Computed values

Ti4GeN2 in P63/mmc was studied in r2SCAN, where its density equals 5.49 g/cm3, its energy relative to competing phases equals 134 meV/atom, its cohesive energy Ec equals 5.93 eV/atom and its N(EF) equals 0.50 per eV per atom.
Mg₂ZnO₃ in P3̄m1, No. 164 was studied in r2SCAN+rVV10, where its density equals 4.79 g/cm3, its energy relative to competing phases equals 26 meV/atom and its cohesive energy Ec equals 4.86 eV/atom.
TiSi₂O₆ in C2/c, No. 15 was studied in r2SCAN, where its density equals 3.17 g/cm3, its energy relative to competing phases equals 24 meV/atom and its cohesive energy Ec equals 6.55 eV/atom.
La₄Ga₂O₉ in P2₁/c, No. 14 was studied in r2SCAN, where its density equals 5.68 g/cm3, its energy relative to competing phases equals -4 meV/atom and its cohesive energy Ec equals 6.35 eV/atom.
Within r2SCAN, Ce₂SnO₂ in I4/mmm, No. 139 is found to have a density of 6.66 g/cm3, an energy relative to competing phases of -56 meV/atom, a cohesive energy Ec of 6.12 eV/atom and a N(EF) of 0.46 per eV per atom.
Within r2SCAN, CrTi7O8(SO4)8 in P1 is found to have a density of 2.94 g/cm3, an energy relative to competing phases of 10 meV/atom and a cohesive energy Ec of 5.25 eV/atom.
Within r2SCAN, HgGaSbTe in R3m, No. 160 is found to have a density of 6.76 g/cm3, an energy relative to competing phases of 12 meV/atom, a cohesive energy Ec of 2.24 eV/atom and a N(EF) of 0.00 per eV per atom.
Within r2SCAN+rVV10, MgCuAs in Pnma, No. 62 is found to have a density of 5.59 g/cm3, an energy relative to competing phases of 10 meV/atom and a cohesive energy Ec of 3.43 eV/atom.
Within r2SCAN, Pd₂Te in Pnma, No. 62 is found to have a density of 9.89 g/cm3, an energy relative to competing phases of 30 meV/atom, a cohesive energy Ec of 3.80 eV/atom and a N(EF) of 0.49 per eV per atom.
Within r2SCAN, LiIr in P6̄m2, No. 187 is found to have a density of 12.46 g/cm3, an energy relative to competing phases of 31 meV/atom, a cohesive energy Ec of 4.59 eV/atom and a N(EF) of 0.73 per eV per atom.
K₂Na₂OBr₂ in I4/mmm, No. 139 was studied in r2SCAN+rVV10, where its density equals 2.87 g/cm3, its energy relative to competing phases equals 35 meV/atom and its cohesive energy Ec equals 3.11 eV/atom.
Ga₈BiSb₇ in F4̄3m, No. 216 was studied in r2SCAN+rVV10, where its density equals 5.84 g/cm3, its energy relative to competing phases equals 4 meV/atom and its cohesive energy Ec equals 3.08 eV/atom.
In the lab, Al5O6(BO3) (Cmc21) shows a density of 2.92 g/cm³ (ceramic, 99% dense). Al₅O₆(BO₃) in Cmc2₁, No. 36 was studied in r2SCAN+rVV10, where its density equals 2.95 g/cm3, its energy relative to competing phases equals 19 meV/atom and its cohesive energy Ec equals 6.61 eV/atom.
Within r2SCAN, Hf24MnGe15 in Imm2 is found to have a density of 12.00 g/cm3, an energy relative to competing phases of 33 meV/atom, a cohesive energy Ec of 6.06 eV/atom and a N(EF) of 0.61 per eV per atom.
CuAl₇Ti₈N₁₆ in P1̄, No. 2 was studied in r2SCAN, where its density equals 4.94 g/cm3, its energy relative to competing phases equals 243 meV/atom, its cohesive energy Ec equals 5.94 eV/atom and its N(EF) equals 0.23 per eV per atom.
In experiments on TiAl2 (I41/amd), the density is 3.512 g/cm³ (X-ray density). Within r2SCAN+rVV10, ZrGa2-type TiAl₂ is found to have a density of 3.60 g/cm3, an energy relative to competing phases of -16 meV/atom, a cohesive energy Ec of 4.60 eV/atom and a N(EF) of 0.36 per eV per atom.
C14 TiZn₂ was studied in r2SCAN, where its density equals 6.70 g/cm3, its energy relative to competing phases equals -53 meV/atom, its cohesive energy Ec equals 2.83 eV/atom and its N(EF) equals 0.47 per eV per atom.
LaMnCuP₂ in I4̄m2, No. 119 was studied in r2SCAN, where its density equals 5.91 g/cm3, its energy relative to competing phases equals -2 meV/atom, its cohesive energy Ec equals 4.53 eV/atom and its N(EF) equals 0.21 per eV per atom.
LiGdCuTe4 in P4/nmm was studied in r2SCAN+rVV10, where its density equals 6.71 g/cm3, its energy relative to competing phases equals 49 meV/atom, its cohesive energy Ec equals 3.71 eV/atom and its N(EF) equals 0.22 per eV per atom.
Within r2SCAN, LuSc₃Mn₄Si₄ in Pm, No. 6 is found to have a density of 5.26 g/cm3, an energy relative to competing phases of 2 meV/atom, a cohesive energy Ec of 4.67 eV/atom and a N(EF) of 0.61 per eV per atom.
Experiment gives Ac (Fm-3m) a density of 10.07 g/cm³ (given as specific gravity) and a cohesive energy of 410 kJ/mol (0 K). actinium in P6₃/mmc, No. 194 (no spin) was studied in r2SCAN, where its density equals 8.13 g/cm3, its cohesive energy Ec equals 3.52 eV/atom and its N(EF) equals 2.047 per eV per atom.
Within r2SCAN, MoCoB in Pnma is found to have a density of 9.11 g/cm3, an energy relative to competing phases of 5 meV/atom, a cohesive energy Ec of 5.90 eV/atom and a N(EF) of 0.26 per eV per atom.
Ag₈GeAs₇Se₁₆ in P1̄, No. 2 was studied in r2SCANh, where its density equals 6.39 g/cm3 and its energy relative to competing phases equals 101 meV/atom.
Ca₆PtAg₅ in Cmmm, No. 65 was studied in r2SCAN, where its density equals 5.58 g/cm3, its energy relative to competing phases equals 32 meV/atom, its cohesive energy Ec equals 3.11 eV/atom and its N(EF) equals 0.71 per eV per atom.
Within r2SCAN, Ag₄ZnGa in Pnma, No. 62 is found to have a density of 9.55 g/cm3, an energy relative to competing phases of -10 meV/atom, a cohesive energy Ec of 2.67 eV/atom and a N(EF) of 0.22 per eV per atom.
Within r2SCAN, perovskite SrIrO₃ is found to have a density of 8.85 g/cm3, an energy relative to competing phases of 50 meV/atom, a cohesive energy Ec of 5.28 eV/atom and a N(EF) of 0.40 per eV per atom.
InSbTe₄ in C2/m, No. 12 was studied in r2SCAN+rVV10, where its density equals 6.65 g/cm3, its energy relative to competing phases equals 89 meV/atom, its cohesive energy Ec equals 2.72 eV/atom and its N(EF) equals 0.45 per eV per atom.
Ta11Al4 in P2/m was studied in r2SCAN, where its density equals 13.42 g/cm3, its energy relative to competing phases equals 26 meV/atom, its cohesive energy Ec equals 7.01 eV/atom and its N(EF) equals 0.64 per eV per atom.
When BaMoO4 (I41/a) is measured, the density is 4.975 g/cm³ (298 K). tetragonal barium molybdate was studied in r2SCAN, where its density equals 4.90 g/cm3, its energy relative to competing phases equals -114 meV/atom and its cohesive energy Ec equals 5.91 eV/atom.
Within r2SCAN, LiTi2Al3 in P4/mmm is found to have a density of 3.25 g/cm3, an energy relative to competing phases of 40 meV/atom, a cohesive energy Ec of 3.96 eV/atom and a N(EF) of 0.53 per eV per atom.
Within r2SCAN, Y₂Ni₂In in Cmmm, No. 65 is found to have a density of 6.70 g/cm3, an energy relative to competing phases of -37 meV/atom, a cohesive energy Ec of 4.52 eV/atom and a N(EF) of 0.52 per eV per atom.
Within r2SCAN, Ge₃As₂P in C2/m, No. 12 is found to have a density of 4.53 g/cm3, an energy relative to competing phases of 2 meV/atom and a cohesive energy Ec of 3.51 eV/atom.